First-principles data

Q: What does HSE give for molybdenum substituting for carbon in 4H-SiC (4H polytype, hexagonal (h) C site, charge +2, Mo relaxed off the site, like an interstitial beside a vacancy) (remark: from a small supercell, whose images affect the defect strongly)?
A: The distance from Mo to Si (the nearest Si among the neighbors of Mo and of its starting site) is 2.18 Å, the stretching force constant between Mo and Si (the nearest Si among the neighbors of Mo and of its starting site) is 20.7 eV/Å², the distance from Mo to C (the 2 nearest C among the neighbors of Mo and of its starting site) is 2.22 Å, the stretching force constant between Mo and C (the 2 nearest C among the neighbors of Mo and of its starting site) is 10.6 eV/Å², the distance from Mo to Si (the 2nd to 3rd nearest Si among the neighbors of Mo and of its starting site) is 2.32 Å and the stretching force constant between Mo and Si (the 2nd to 3rd nearest Si among the neighbors of Mo and of its starting site) is 12.3 eV/Å².

Q: What does r2SCAN+rVV10 give for strontium-doped ZrO2, monoclinic P21/c polymorph, 3.12% cation-site substitution, 1.56% of O sites vacant as compensation (clamped to the polar phase's (001) plane at -2% biaxial strain, in its own lowest orientation, one quasi-random Zr31SrO63 cell) (remark: not checked against measurements)?
A: The energy relative to the polar Pca21 film is -12.8 meV per formula unit.

Q: What does RPBE-D3(0) on r2SCAN+rVV10 geometries give for one Xe atom on free-standing graphene with a ten-atom hole (two fused rings) whose 8 rim atoms each carry one H (remark: r2SCAN+rVV10 missed its lab check on the few such cases measured; partly strain, at r2SCAN+rVV10's lattice constant)?
A: The energy relative to the free gas (at the transition state for passing through) is 0.32 eV and the barrier to pass through the sheet from its physisorption well is 0.49 eV.

Q: What does r2SCAN+rVV10 give for tetragonal (P42/nmc) ZrO2 with Al on 12.5% of the cation sites and F on 6.25% of the anion sites (stress-free, one quasi-random Zr28Al4O60F4 cell) (remark: this method missed its lab check; the polar phase is strongly distorted; a more distorted form of the stress-free polar phase is lower)?
A: The energy relative to the polar Pca21 phase is -32.8 meV per formula unit.

Task: estimate the r2SCAN + harmonic transition-state theory result for carbon interstitial migration in Ti-Al compound TiAl3 (space group I4/mmm) (in the fastest direction, nearly isotropic, under 1 bar each of CH4 and H2, as if the solution stayed dilute and no compound formed) (remark: not checked against measurements; beyond the dilute limit, so only a formal value).
Answer: log10 of the permeability in atoms/(m s) (800 °C) 12.0

Q: What does r2SCAN+rVV10 give for the reaction Al-N + H2O → Al-OH + H-N of one molecule with one Al-N bond in Al3O3N (amorphous) (at one 1.87 Å bond picked for a low transition state, with the attacked Al bonded to 2 O and 2 N, and the leaving N to 4 Al at angles of 82°, 110° and 156° to the bond, with the molecule beside it, before it reacts) (remark: a learned potential made the glass; other bonds change too)?
A: The Bader charge of the attacked Al is 2.48 e, the Bader charge of the leaving N is -2.38 e, the Bader charge of the molecule's O is -1.40 e and the Bader charge of the transferred H is 0.66 e.

Q: What does r2SCAN+rVV10 give for the etch step (*N)2(*NH)Si(NH2) + HF(g) → (*N)2SiF(NH2)···*NH2 (HF adding across the Si-N back bond (to *NH), with a neighbouring group of the surface as the proton's relay) on a-Si3N4 surface model with 4.3 NH2 sites and 4.3 NH sites per nm² (at the Si that starts bonded to N at 1.71, N at 1.71, N at 1.81 and N at 1.85 Å, 1.16 nm² cell) (remark: not checked against measurements; one patch of a glass that a learned potential made; one site of one small amorphous model; the surface is metastable, as it has a lower form)?
A: The adsorption energy before reaction (negative if bound) is -0.88 eV.

Q: What does PBE0-D3(BJ)//ωB97X-D3(BJ) give for the gas-phase dissociative electron attachment e⁻ + GaMeI2 → GaI2 + CH3⁻ (remark: not checked against measurements)?
A: The thermochemical threshold energy at 0 K is 2.95 eV.

Q: What does PBE0-D3(BJ)//ωB97X-D3(BJ) give for the gas-phase ion-pair formation e⁻ + AlHMe2 → AlMe2⁺ + H⁻ + e⁻ (remark: not checked against measurements)?
A: The thermochemical threshold energy at 0 K is 9.02 eV.

Q: What does ωB97X-D3(BJ) give for gaseous MgI(OH)⁻ (doublet, anion of: hydroxoiodomagnesium)?
A: The harmonic wavenumber (mode 1 of 6 in ascending order) is 104 cm-1, the harmonic wavenumber (mode 2 of 6 in ascending order) is 239 cm-1, the harmonic wavenumber (mode 3 of 6 in ascending order) is 288 cm-1, the harmonic wavenumber (mode 4 of 6 in ascending order) is 488 cm-1, the harmonic wavenumber (mode 5 of 6 in ascending order) is 625 cm-1 and the harmonic wavenumber (mode 6 of 6 in ascending order) is 3922 cm-1.

Task: estimate the LAK + Boltzmann transport with a constant mean free path result for L21 Ni2NbAl (r2SCAN structure) (remark: the same calculation in r2SCAN missed its lab check; the lattice has imaginary phonons at 295 K in one or more functionals).
Answer: ordinary weak-field Hall coefficient at 295 K (negative if electron-like) 3.04 ×10⁻¹⁰ m³/C

Task: estimate the r²SCAN result for the metal with the most spin at an O vacancy holding one H (charge 0; with one electron trapped on metals) in amorphous multicomponent oxide with In, Ga and Zn cations in a mole ratio of 1:4:1 (remark: not checked against measurements; a learned potential made the glass; this method's Ga and In couplings were 30 to 70% too small in two measured radicals; the isotropic part lacks core polarization; such forms are almost never the stable ones; most sites may ionize in a larger cell).
Answer: isotropic ⁶⁹Ga hyperfine coupling (mean over 7 sites where that is Ga) 2390 MHz, isotropic ⁶⁹Ga hyperfine coupling (lowest of 7 sites where that is Ga) 1175 MHz, isotropic ⁶⁹Ga hyperfine coupling (highest of 7 sites where that is Ga) 3810 MHz, scatter (1σ) of the isotropic ⁶⁹Ga hyperfine coupling (over 7 sites where that is Ga) 822 MHz, isotropic ⁶⁹Ga hyperfine coupling (mean over the 3 sites where it's bonded to 3 O) 1759 MHz and isotropic ⁶⁹Ga hyperfine coupling (mean over the 3 sites where it's bonded to 4 O) 2984 MHz

Q: What does r2SCAN+rVV10 give for a wurtzite GaN(0001) film sandwiched between C-terminated TaC(111) electrodes under short-circuit conditions (8 cation planes thick, rock-salt TaC strained to fit the film, single domain, planes counted from the interface that the polarization points away from) (remark: not checked against measurements; an interface reacted)?
A: The density of states at the Fermi level in cation plane 1 is 0.37 per eV per cation, the density of states at the Fermi level in cation plane 2 is 0.013 per eV per cation, the density of states at the Fermi level in cation plane 3 is 0.00065 per eV per cation, the density of states at the Fermi level in cation plane 4 is 6.7e-05 per eV per cation, the density of states at the Fermi level in cation plane 5 is 2.9e-05 per eV per cation and the density of states at the Fermi level in cation plane 6 is 0.00011 per eV per cation.

Q: What does PBEsol on HSE06 geometries give for Se on Si's site next to a vacancy of Si in diamond cubic Si (space group Fd-3m) (charge 0, spin 1, about C3v symmetry, nucleus: Si with 4 Si at 2.36 to 2.37 Å, 3.99 Å from the atom with the most spin, mean of 6 alike) (remark: the ground state is unsure; the isotropic part lacks core polarization)?
A: The isotropic ²⁹Si hyperfine coupling a is -9.67 MHz and the axial ²⁹Si hyperfine coupling b (A∥ = a + 2b) is -1.77 MHz.

Task: estimate the HISS result for a regular In-O bond near the interface of amorphous SiO2 on amorphous InGaZnO4 (1.8 Å into the amorphous InGaZnO4 from interface 1, total charge 0, reaction: among the atoms of In-O + HF, a step that breaks In-O, In-O, Zn-O, Zn-F, Zn-O and O-H and forms In-O, In-F, Zn-O, Zn-O and O-H) (remark: one path at one site in one model; a more direct path may be much lower; may include a change elsewhere in the stack; not checked against measurements).
Answer: forward barrier 1.05 eV and reverse barrier 1.25 eV

Q: What does B2GP-PLYP-D3(BJ)//ωB97X-D3(BJ) give for the gas-phase ion-pair formation e⁻ + iPr-fmd → (CH3)2CHNCH⁻ + NiPr⁺ (rearranged) + e⁻ (parent molecule: the neutral radical of the N,N'-diisopropylformamidinato ligand) (remark: not checked against measurements)?
A: The thermochemical threshold energy at 0 K is 9.36 eV.